Crystal; System; Functional; Remark; Result
reaction of SiH3Br with H2 to form SiH4 and HBr in the gas phase; -; ωB97X-D3(BJ); -; "entropy of reaction at 298 K and 1 bar 10.3 J/(mol K); ΔZPE_rxn 4.0 kJ mol⁻¹"
the gas-phase protolysis B(CH3)(OH)2 + H2O → B(OH)3 + CH4; -; ωB97X-D3(BJ); -; "entropy of reaction at 298 K and 1 bar -30.0 J/(mol K); ΔZPE_rxn 4.2 kJ mol⁻¹"
gas-phase reaction Sc(OtBu)3 + NH3 → Sc(NH2)(OtBu)2 + tBuOH; -; PBE0-D3(BJ); not checked against measurements; reaction entropy at 298 K and 1 bar 13 J/(mol K)
the gas-phase protolysis TiH2F2 + H2 → TiH3F + HF; -; ωB97X-D3(BJ); -; "entropy of reaction at 298 K and 1 bar 17.7 J/(mol K); ΔZPE_rxn 6.1 kJ mol⁻¹"
the gas-phase ligand exchange MoH2(EtCp)2 + SiH2Cl2 → MoH(EtCp)2Cl + SiH3Cl; -; ωB97X-D3(BJ); -; "entropy of reaction at 298 K and 1 bar -9.4 J/(mol K); ΔZPE_rxn 0.8 kJ mol⁻¹"
bimolecular oxidative-addition reaction between Rh(CH2CHCH2)(CO)2(g) and CH4(g) producing RhH(CH2CHCH2)(CH3)(CO)2(g); -; ωB97X-D3(BJ); a species has a lower, rearranged form; "entropy of reaction at 298 K and 1 bar -145.6 J/(mol K); ΔZPE_rxn 4.6 kJ mol⁻¹"
gas-phase F/N(CH3)2 exchange between GaF3 and Al(N(CH3)2)3 yielding Ga(N(CH3)2)F2 and Al(N(CH3)2)2F; -; ωB97X-D3(BJ); -; "entropy of reaction at 298 K and 1 bar 28.7 J/(mol K); ΔZPE_rxn 1.3 kJ mol⁻¹"
reaction of PtCl2(CO)2 with CH3CH2OH to form Pt(CH3CH2O)Cl(CO)2 and HCl in the gas phase; -; ωB97X-D3(BJ); -; "entropy of reaction at 298 K and 1 bar -23.0 J/(mol K); ΔZPE_rxn -10.0 kJ mol⁻¹"
ligand redistribution HfI4(g) + SiH(CH3)3(g) → HfHI3(g) + SiI(CH3)3(g); -; ωB97X-D3(BJ); -; "entropy of reaction at 298 K and 1 bar 21.4 J/(mol K); ΔZPE_rxn -3.4 kJ mol⁻¹"
the gas-phase reaction Zr(N(CH3)2)4 + Si(NH2)4 → Zr(N(CH3)2)3(NH2) + Si(NH2)3(N(CH3)2); "second reactant: a molecular model of an amino group; surface modeled: silicon nitride"; ωB97X-D3(BJ); -; "entropy of reaction at 298 K and 1 bar 27.3 J/(mol K); ΔZPE_rxn -0.8 kJ mol⁻¹"
the gas-phase reaction MoOCl4 + Si(OSiH3)3 → MoCl4 + Si(O)(OSiH3)3; "second reactant: a molecular model of an E′ centre, which is a threefold Si with an unpaired electron; surface modeled: silica"; ωB97X-D3(BJ); the pair has a much lower bound form, so the molecule may stay on the site instead; entropy of reaction at 298 K and 1 bar 24.2 J/(mol K)
gas-phase oxidative addition of Si2H6 to Rh(Me-amd)(CO)2, giving Rh(Me-amd)(SiH3)2(CO)2; Me-amd: N,N'-dimethylacetamidinate; ωB97X-D3(BJ); -; "entropy of reaction at 298 K and 1 bar -161.7 J/(mol K); ΔZPE_rxn 6.6 kJ mol⁻¹"
the gas-phase ligand exchange Mo(CH2CHCH2)4 + Al(CH3)3 → Mo(CH2CHCH2)3(CH3) + Al(CH2CHCH2)(CH3)2; -; ωB97X-D3(BJ); -; "entropy of reaction at 298 K and 1 bar 42.3 J/(mol K); ΔZPE_rxn -7.2 kJ mol⁻¹"
the gas-phase protolysis MoHCl4 + H2 → MoH2Cl3 + HCl; -; ωB97X-D3(BJ); -; "entropy of reaction at 298 K and 1 bar 38.1 J/(mol K); ΔZPE_rxn 2.4 kJ mol⁻¹"
ligand redistribution SiHBr3(g) + SiH4(g) → SiH2Br2(g) + SiH3Br(g); -; ωB97X-D3(BJ); -; "entropy of reaction at 298 K and 1 bar 20.0 J/(mol K); ΔZPE_rxn 4.0 kJ mol⁻¹"
reaction of SiH2Cl2 with CH3SH to form SiHCl2SCH3 and H2 in the gas phase; -; ωB97X-D3(BJ); -; "entropy of reaction at 298 K and 1 bar -43.1 J/(mol K); ΔZPE_rxn -12.1 kJ mol⁻¹"
abstraction SnCl2(g) + SiCl3(g) → SnCl(g) + SiCl4(g); -; ωB97X-D3(BJ); -; "entropy of reaction at 298 K and 1 bar -39.8 J/(mol K); ΔZPE_rxn 3.2 kJ mol⁻¹"
bimolecular gas-phase abstraction step H + Ti(CH3)Cl3 → Ti(CH2)Cl3 + H2; -; ωB97X-D3(BJ); -; "entropy of reaction at 298 K and 1 bar 42.8 J/(mol K); ΔZPE_rxn -7.8 kJ mol⁻¹"
the gas-phase reaction Hf(CH3O)(MeCp)2(CH3) + Si(NH2)4 → Hf(CH3O)(MeCp)(CH3)(NH2) + Si(NH2)3(cyclo[C(CH3)CHCHCHCH]); "second reactant: a molecular model of an amino group; surface modeled: silicon nitride"; ωB97X-D3(BJ); -; "entropy of reaction at 298 K and 1 bar 61.1 J/(mol K); ΔZPE_rxn -11.3 kJ mol⁻¹"
the gas-phase abstraction Co(Me-amd)2 + CH3 → Co(CH3NC(CH3)NCH2)(Me-amd) + CH4; Me-amd: N,N'-dimethylacetamidinate; ωB97X-D3(BJ); spin-contaminated; "entropy of reaction at 298 K and 1 bar -9.1 J/(mol K); ΔZPE_rxn 7.6 kJ mol⁻¹"
gas-phase protolysis MoH2Cp2 + CH3CH(CH3)OH → MoH(CH3CH(CH3)O)Cp2 + H2; -; ωB97X-D3(BJ); -; "entropy of reaction at 298 K and 1 bar -63.1 J/(mol K); ΔZPE_rxn -18.6 kJ mol⁻¹"
the gas-phase oxygen transfer IrCl(CO)2 + N2O → IrOCl(CO)2 + N2; -; ωB97X-D3(BJ); a ground state's spin is unsure; "entropy of reaction at 298 K and 1 bar 9.8 J/(mol K); ΔZPE_rxn -11.2 kJ mol⁻¹"
the gas-phase ligand exchange ReCl5 + SiH3N(CH3)2 → Re(N(CH3)2)Cl4 + SiH3Cl; -; ωB97X-D3(BJ); -; "entropy of reaction at 298 K and 1 bar -2.5 J/(mol K); ΔZPE_rxn 0.7 kJ mol⁻¹"
gas-phase ligand exchange Ru(CH3)Cp(CO)2 + AlCl3 → RuCpCl(CO)2 + Al(CH3)Cl2; -; ωB97X-D3(BJ); -; "entropy of reaction at 298 K and 1 bar 22.6 J/(mol K); ΔZPE_rxn -4.0 kJ mol⁻¹"